Relaxed structures from a DFT study of As on Al's site at the Al core of the 30° Shockley partial in AlAs (F-43m)

They can include metastable forms and reference structures, such as a clean host or a free molecule. Learned potentials proposed many of the starting structures, and made any amorphous part.

The defect in the perfect supercell (Al287As289, charge +1, net moment 1 μB), relaxed in r2SCAN:
576
Lattice="20.8685 -19.675 0 20.8685 19.675 0 0 0 16.0646" pbc="T T T"
As 20.869 -17.214 0
Al 23.189 -16.395 0
As 16.231 -13.935 0
As 23.187 -13.936 0
Al 18.55 -13.115 -0.001
Al 25.504 -13.118 0
As 11.594 -10.657 0
As 18.55 -10.656 -0.001
As 25.504 -10.658 -0.001
Al 13.913 -9.838 0
Al 20.867 -9.837 0
Al 27.82 -9.842 0.005
As 13.912 -7.379 0
As 20.867 -7.378 -0.001
As 27.817 -7.381 -0.001
Al 9.276 -6.559 0
Al 16.23 -6.558 -0.001
Al 23.183 -6.557 0
Al 30.119 -6.539 0.041
As 9.275 -4.1 -0.001
As 16.23 -4.099 0
As 23.184 -4.098 -0.001
As 30.131 -4.09 0.003
As 37.109 -4.09 0.009
Al 4.641 -3.279 0
Al 11.594 -3.281 0
Al 18.548 -3.279 -0.001
Al 25.499 -3.275 0.001
Al 32.436 -3.265 0.041
As 4.638 -0.82 0
As 11.594 -0.821 0
As 18.549 -0.82 -0.001
As 25.503 -0.818 0
As 32.463 -0.813 -0.001
As 39.421 -0.815 0.001
Al 0.006 0.004 0.001
Al 6.957 -0.002 -0.001
Al 13.912 -0.004 0
Al 20.866 0 0
Al 27.819 0.005 0.002
Al 34.784 0.006 0.005
As 6.955 2.458 -0.001
As 13.913 2.457 0
As 20.869 2.459 0
As 27.824 2.461 0.001
As 34.782 2.461 0
Al 9.274 3.272 0
Al 16.232 3.273 0
Al 23.187 3.28 -0.001
Al 30.142 3.282 0
Al 37.101 3.282 0
As 9.272 5.735 0
As 16.233 5.735 0.001
As 23.188 5.739 -0.001
As 30.144 5.739 0
Al 11.592 6.539 0.002
Al 18.553 6.552 0.001
Al 25.507 6.559 0.001
Al 32.462 6.56 0
As 11.589 9.007 0.008
As 18.554 9.014 0.001
As 25.507 9.018 0
Al 20.875 9.836 0
Al 27.826 9.838 0
As 20.873 12.296 0.001
As 27.825 12.296 0
Al 23.194 13.118 0.001
As 23.19 15.576 0.001
Al 18.568 16.405 0.002
As 13.958 12.266 0.078
Al 19.711 -16.393 2.008
As 19.709 -13.935 2.007
As 26.663 -13.938 2.007
Al 15.072 -13.115 2.008
Al 22.028 -13.116 2.009
As 15.072 -10.657 2.008
As 22.027 -10.657 2.008
As 28.98 -10.661 2.01
Al 10.435 -9.837 2.008
Al 17.39 -9.836 2.007
Al 24.344 -9.838 2.008
As 10.435 -7.378 2.008
As 17.39 -7.378 2.007
As 24.343 -7.378 2.007
As 31.296 -7.384 2.017
Al 12.753 -6.559 2.008
Al 19.707 -6.557 2.008
Al 26.657 -6.556 2.013
Al 33.594 -6.539 2.045
As 5.798 -4.099 2.008
As 12.753 -4.1 2.008
As 19.708 -4.099 2.007
As 26.66 -4.098 2.009
As 33.625 -4.09 2.018
Al 8.117 -3.28 2.007
Al 15.071 -3.281 2.008
Al 22.024 -3.278 2.008
Al 28.971 -3.271 2.019
Al 35.947 -3.269 2.018
As 1.161 -0.819 2.009
As 8.116 -0.821 2.007
As 15.072 -0.821 2.008
As 22.026 -0.819 2.008
As 28.981 -0.816 2.01
As 35.943 -0.815 2.011
Al 3.481 0 2.008
Al 10.435 -0.004 2.008
Al 17.39 -0.002 2.008
Al 24.343 0.003 2.008
Al 31.297 0.007 2.013
Al 38.264 0.006 2.01
As 3.478 2.459 2.008
As 10.434 2.457 2.008
As 17.391 2.458 2.008
As 24.346 2.461 2.007
As 31.303 2.462 2.007
As 38.26 2.462 2.008
Al 5.796 3.277 2.007
Al 12.753 3.272 2.009
Al 19.71 3.277 2.008
Al 26.664 3.281 2.009
Al 33.622 3.282 2.009
As 12.753 5.734 2.01
As 19.71 5.738 2.009
As 26.666 5.739 2.009
As 33.622 5.739 2.008
Al 15.072 6.548 2.009
Al 8.113 6.552 2.01
Al 22.03 6.558 2.007
Al 28.984 6.559 2.009
As 15.075 9.016 2.013
As 22.029 9.017 2.009
As 28.985 9.018 2.008
Al 10.427 9.828 2.017
Al 17.397 9.833 2.007
Al 24.35 9.837 2.008
As 17.394 12.294 2.013
As 24.348 12.296 2.009
Al 19.719 13.119 2.009
Al 26.668 13.117 2.008
As 19.714 15.577 2.01
Al 22.035 16.398 2.009
As 20.869 -17.214 4.016
Al 23.188 -16.396 4.016
As 16.232 -13.935 4.016
As 23.186 -13.937 4.016
Al 18.55 -13.114 4.015
Al 25.504 -13.118 4.016
As 11.594 -10.657 4.016
As 18.55 -10.656 4.015
As 25.503 -10.658 4.016
Al 13.913 -9.837 4.016
Al 20.867 -9.837 4.016
Al 27.819 -9.84 4.018
As 13.913 -7.378 4.016
As 20.867 -7.378 4.016
As 27.82 -7.38 4.017
Al 9.276 -6.559 4.016
Al 16.23 -6.558 4.016
Al 23.183 -6.557 4.016
Al 30.132 -6.554 4.026
As 9.275 -4.1 4.016
As 16.231 -4.099 4.016
As 23.184 -4.098 4.015
As 30.14 -4.097 4.019
As 37.104 -4.096 4.019
Al 4.641 -3.279 4.016
Al 11.594 -3.281 4.017
Al 18.548 -3.279 4.015
Al 25.5 -3.276 4.018
Al 32.454 -3.269 4.026
As 4.638 -0.82 4.016
As 11.594 -0.821 4.016
As 18.549 -0.82 4.016
As 25.504 -0.818 4.016
As 32.462 -0.814 4.017
As 39.421 -0.817 4.017
Al 0.004 0.003 4.016
Al 6.957 -0.002 4.016
Al 13.912 -0.004 4.016
Al 20.866 0 4.016
Al 27.82 0.004 4.019
Al 34.781 0.006 4.019
As 6.955 2.458 4.015
As 13.913 2.457 4.016
As 20.869 2.46 4.016
As 27.825 2.461 4.017
As 34.782 2.462 4.016
Al 9.274 3.274 4.016
Al 16.231 3.275 4.016
Al 23.187 3.28 4.015
Al 30.142 3.282 4.016
Al 37.101 3.283 4.016
As 9.273 5.735 4.016
As 16.232 5.737 4.017
As 23.188 5.739 4.015
As 30.144 5.74 4.016
Al 11.591 6.55 4.017
Al 18.551 6.556 4.016
Al 25.507 6.559 4.017
Al 32.463 6.56 4.016
As 11.592 9.013 4.018
As 18.551 9.017 4.017
As 25.507 9.018 4.016
Al 13.908 9.832 4.019
Al 20.872 9.837 4.016
Al 27.826 9.837 4.016
As 13.917 12.294 4.019
As 20.87 12.296 4.017
As 27.825 12.296 4.016
Al 16.236 13.122 4.019
Al 23.192 13.117 4.017
As 23.19 15.576 4.017
Al 18.556 16.401 4.017
Al 19.711 -16.393 6.024
As 19.709 -13.935 6.023
As 26.663 -13.938 6.023
Al 15.072 -13.114 6.024
Al 22.027 -13.116 6.024
As 15.072 -10.656 6.024
As 22.026 -10.657 6.024
As 28.982 -10.66 6.024
Al 10.435 -9.837 6.024
Al 17.39 -9.836 6.024
Al 24.343 -9.838 6.023
As 10.435 -7.379 6.024
As 17.39 -7.378 6.024
As 24.343 -7.378 6.023
As 31.302 -7.381 6.024
Al 12.754 -6.559 6.024
Al 19.707 -6.557 6.024
Al 26.658 -6.557 6.025
Al 33.616 -6.554 6.023
As 5.798 -4.099 6.024
As 12.753 -4.1 6.024
As 19.708 -4.098 6.023
As 26.662 -4.098 6.024
As 33.623 -4.097 6.023
Al 8.117 -3.28 6.024
Al 15.071 -3.281 6.024
Al 22.024 -3.277 6.023
Al 28.976 -3.274 6.025
Al 35.942 -3.272 6.025
As 1.161 -0.819 6.024
As 8.116 -0.821 6.024
As 15.072 -0.821 6.024
As 22.026 -0.819 6.024
As 28.982 -0.818 6.025
As 35.942 -0.816 6.025
Al 3.481 0 6.024
Al 10.435 -0.003 6.024
Al 17.389 -0.001 6.023
Al 24.343 0.003 6.023
Al 31.298 0.007 6.024
Al 38.262 0.005 6.024
As 3.478 2.459 6.024
As 10.434 2.457 6.024
As 17.39 2.459 6.023
As 24.346 2.461 6.023
As 31.303 2.463 6.024
As 38.26 2.462 6.024
Al 5.796 3.277 6.023
Al 12.752 3.274 6.024
Al 19.709 3.278 6.024
Al 26.664 3.281 6.025
Al 33.622 3.283 6.024
As 12.753 5.736 6.024
As 19.71 5.738 6.024
As 26.666 5.739 6.025
As 33.622 5.74 6.024
Al 8.112 6.554 6.024
Al 15.071 6.554 6.024
Al 22.029 6.558 6.023
Al 28.984 6.559 6.025
As 15.072 9.016 6.024
As 22.028 9.018 6.024
As 28.985 9.017 6.024
Al 10.428 9.833 6.024
Al 17.392 9.836 6.024
Al 24.349 9.837 6.024
As 17.392 12.296 6.024
As 24.348 12.296 6.024
Al 19.714 13.119 6.024
Al 26.668 13.117 6.024
As 19.712 15.577 6.024
Al 22.033 16.398 6.024
As 20.869 -17.214 8.032
Al 23.188 -16.395 8.032
As 16.232 -13.934 8.032
As 23.186 -13.936 8.032
Al 18.55 -13.114 8.031
Al 25.504 -13.118 8.031
As 11.594 -10.657 8.032
As 18.55 -10.656 8.032
As 25.503 -10.658 8.031
Al 13.913 -9.837 8.033
Al 20.867 -9.837 8.032
Al 27.819 -9.84 8.029
As 13.912 -7.378 8.032
As 20.867 -7.378 8.032
As 27.82 -7.38 8.031
Al 9.276 -6.559 8.032
Al 16.23 -6.558 8.032
Al 23.183 -6.557 8.031
Al 30.132 -6.555 8.022
As 9.275 -4.1 8.032
As 16.23 -4.099 8.032
As 23.184 -4.098 8.031
As 30.141 -4.097 8.031
As 37.103 -4.096 8.03
Al 4.641 -3.279 8.032
Al 11.594 -3.281 8.033
Al 18.548 -3.279 8.031
Al 25.499 -3.276 8.03
Al 32.454 -3.269 8.021
As 4.638 -0.82 8.032
As 11.594 -0.821 8.032
As 18.549 -0.82 8.031
As 25.504 -0.818 8.031
As 32.462 -0.814 8.03
As 39.421 -0.817 8.031
Al 0.004 0.003 8.032
Al 6.957 -0.002 8.031
Al 13.912 -0.004 8.032
Al 20.866 0 8.032
Al 27.82 0.004 8.032
Al 34.781 0.006 8.03
As 6.955 2.458 8.031
As 13.913 2.457 8.031
As 20.869 2.459 8.031
As 27.825 2.461 8.033
As 34.782 2.462 8.032
Al 9.274 3.274 8.032
Al 16.231 3.275 8.031
Al 23.186 3.28 8.031
Al 30.142 3.283 8.031
Al 37.101 3.283 8.031
As 9.273 5.735 8.031
As 16.232 5.737 8.031
As 23.188 5.739 8.031
As 30.144 5.74 8.033
Al 11.591 6.55 8.03
Al 18.551 6.555 8.032
Al 25.507 6.559 8.032
Al 32.463 6.56 8.033
As 11.592 9.013 8.03
As 18.551 9.017 8.032
As 25.507 9.018 8.032
Al 13.908 9.832 8.029
Al 20.872 9.837 8.032
Al 27.826 9.838 8.032
As 13.917 12.294 8.028
As 20.87 12.297 8.031
As 27.825 12.296 8.032
Al 16.235 13.123 8.029
Al 23.192 13.118 8.032
As 23.189 15.576 8.032
Al 18.556 16.401 8.031
Al 19.711 -16.393 10.04
As 19.709 -13.935 10.04
As 26.663 -13.938 10.039
Al 15.072 -13.115 10.04
Al 22.028 -13.116 10.04
As 15.072 -10.657 10.041
As 22.027 -10.657 10.04
As 28.98 -10.661 10.037
Al 10.435 -9.837 10.04
Al 17.39 -9.836 10.04
Al 24.344 -9.838 10.039
As 10.434 -7.378 10.04
As 17.39 -7.378 10.04
As 24.343 -7.378 10.04
As 31.296 -7.385 10.03
Al 12.753 -6.559 10.04
Al 19.707 -6.558 10.04
Al 26.657 -6.556 10.035
Al 33.594 -6.539 10.002
As 5.798 -4.099 10.04
As 12.753 -4.1 10.041
As 19.708 -4.099 10.039
As 26.66 -4.098 10.039
As 33.625 -4.09 10.029
Al 8.117 -3.28 10.04
Al 15.071 -3.281 10.04
Al 22.024 -3.278 10.039
Al 28.971 -3.271 10.031
Al 35.947 -3.268 10.032
As 1.161 -0.819 10.04
As 8.116 -0.821 10.04
As 15.072 -0.821 10.04
As 22.026 -0.819 10.04
As 28.982 -0.816 10.04
As 35.943 -0.815 10.038
Al 3.481 0 10.04
Al 10.435 -0.004 10.04
Al 17.389 -0.002 10.039
Al 24.343 0.003 10.039
Al 31.298 0.007 10.035
Al 38.264 0.006 10.038
As 3.478 2.459 10.04
As 10.434 2.457 10.04
As 17.391 2.458 10.039
As 24.346 2.461 10.039
As 31.303 2.462 10.04
As 38.26 2.462 10.039
Al 5.796 3.277 10.039
Al 12.753 3.272 10.039
Al 19.71 3.277 10.039
Al 26.664 3.281 10.04
Al 33.622 3.283 10.039
As 12.753 5.734 10.038
As 19.71 5.738 10.04
As 26.666 5.739 10.041
As 33.622 5.74 10.041
Al 15.072 6.548 10.039
Al 8.112 6.552 10.038
Al 22.03 6.558 10.039
Al 28.984 6.56 10.041
As 15.075 9.016 10.035
As 22.029 9.017 10.039
As 28.985 9.018 10.04
Al 10.427 9.827 10.031
Al 17.397 9.832 10.041
Al 24.35 9.837 10.04
As 17.394 12.294 10.034
As 24.348 12.297 10.04
Al 19.719 13.119 10.039
Al 26.668 13.117 10.04
As 19.713 15.577 10.038
Al 22.035 16.398 10.04
As 20.869 -17.213 12.048
Al 23.189 -16.395 12.048
As 16.231 -13.935 12.048
As 23.187 -13.936 12.049
Al 18.55 -13.115 12.047
Al 25.504 -13.118 12.047
As 11.594 -10.657 12.048
As 18.55 -10.656 12.048
As 25.504 -10.658 12.047
Al 13.913 -9.837 12.049
Al 20.868 -9.837 12.048
Al 27.82 -9.842 12.043
As 13.912 -7.379 12.049
As 20.867 -7.378 12.048
As 27.817 -7.381 12.049
Al 9.276 -6.559 12.048
Al 16.23 -6.558 12.048
Al 23.183 -6.557 12.047
Al 30.12 -6.539 12.006
As 9.275 -4.1 12.048
As 16.23 -4.099 12.048
As 23.184 -4.098 12.048
As 30.132 -4.091 12.046
As 37.109 -4.09 12.041
Al 4.641 -3.279 12.048
Al 11.594 -3.281 12.049
Al 18.548 -3.279 12.047
Al 25.498 -3.275 12.046
Al 32.437 -3.265 12.006
As 4.638 -0.82 12.048
As 11.594 -0.821 12.048
As 18.549 -0.82 12.048
As 25.503 -0.818 12.047
As 32.462 -0.813 12.049
As 39.421 -0.815 12.047
Al 0.006 0.004 12.048
Al 6.957 -0.002 12.047
Al 13.912 -0.004 12.048
Al 20.866 0 12.048
Al 27.819 0.005 12.047
Al 34.784 0.006 12.044
As 6.955 2.458 12.047
As 13.913 2.457 12.048
As 20.869 2.459 12.047
As 27.824 2.462 12.049
As 34.781 2.461 12.048
Al 9.274 3.272 12.048
Al 16.232 3.273 12.047
Al 23.186 3.28 12.047
Al 30.142 3.282 12.048
Al 37.101 3.283 12.047
As 9.272 5.735 12.047
As 16.233 5.735 12.047
As 23.188 5.739 12.047
As 30.144 5.739 12.049
Al 11.592 6.539 12.046
Al 18.553 6.552 12.048
Al 25.507 6.559 12.049
Al 32.462 6.56 12.049
As 11.589 9.007 12.041
As 18.554 9.014 12.047
As 25.507 9.018 12.048
Al 20.875 9.836 12.048
Al 27.826 9.838 12.048
As 13.958 12.266 11.97
As 20.873 12.296 12.046
As 27.825 12.297 12.048
Al 23.194 13.118 12.048
As 23.19 15.576 12.048
Al 18.567 16.405 12.046
Al 13.91 9.787 12.052
Al 16.279 13.136 12.051
Al 19.711 -16.393 14.056
As 19.709 -13.935 14.056
As 26.663 -13.937 14.055
Al 15.072 -13.115 14.056
Al 22.028 -13.117 14.057
As 15.072 -10.657 14.057
As 22.028 -10.657 14.056
As 28.977 -10.659 14.056
Al 10.435 -9.837 14.056
Al 17.39 -9.837 14.056
Al 24.344 -9.837 14.056
As 10.434 -7.378 14.056
As 17.39 -7.378 14.056
As 24.344 -7.378 14.056
As 31.211 -7.409 14.056
Al 12.753 -6.559 14.057
Al 19.707 -6.558 14.056
Al 26.657 -6.553 14.056
As 33.62 -6.558 14.056
As 5.798 -4.099 14.056
As 12.753 -4.1 14.057
As 19.708 -4.099 14.056
As 26.659 -4.096 14.056
As 33.621 -4.007 14.056
Al 8.117 -3.28 14.056
Al 15.071 -3.281 14.056
Al 22.024 -3.278 14.056
Al 28.969 -3.269 14.056
Al 35.99 -3.266 14.057
As 1.161 -0.818 14.056
As 8.116 -0.82 14.056
As 15.072 -0.821 14.056
As 22.026 -0.819 14.056
As 28.98 -0.815 14.057
As 35.939 -0.814 14.057
Al 3.481 0.001 14.056
Al 10.435 -0.004 14.056
Al 17.39 -0.002 14.056
Al 24.343 0.003 14.056
Al 31.295 0.006 14.056
Al 38.267 0.006 14.056
As 3.478 2.46 14.056
As 10.434 2.457 14.056
As 17.391 2.458 14.056
As 24.346 2.461 14.056
As 31.303 2.461 14.056
As 38.259 2.462 14.056
Al 5.797 3.277 14.055
Al 12.753 3.27 14.056
Al 19.71 3.276 14.056
Al 26.664 3.281 14.057
Al 33.622 3.282 14.056
As 12.753 5.733 14.056
As 19.711 5.737 14.057
As 26.666 5.739 14.057
As 33.622 5.739 14.057
Al 8.113 6.549 14.056
Al 15.074 6.54 14.056
Al 22.03 6.557 14.055
Al 28.984 6.56 14.057
As 15.082 9.007 14.056
As 22.03 9.017 14.056
As 28.985 9.018 14.056
Al 10.437 9.787 14.056
Al 17.404 9.828 14.057
Al 24.35 9.837 14.056
As 17.404 12.291 14.056
As 24.349 12.297 14.057
Al 19.728 13.12 14.056
Al 26.668 13.117 14.056
As 19.714 15.578 14.056
Al 22.037 16.399 14.057
Al 13.91 9.787 16.061
Al 16.28 13.136 16.061
